1. bare (0001) face of ruthenium, tetrakis(dimethylamido)hafnium adsorbed on a full inhibitor layer of trimethylamine (bound by NMe3 → C3H8N* + ½ H2; 3.2 per nm²), less one molecule per cell,, supercell area 1.57 nm², p_gas = 10 Pa: transition-state theory on optB88-vdW//r²SCAN+rVV10 (remark: not checked against measurements; with estimated vibrations) log10 of the equilibrium fractional coverage by the intact molecule at 250 °C, ignoring reactions -4.7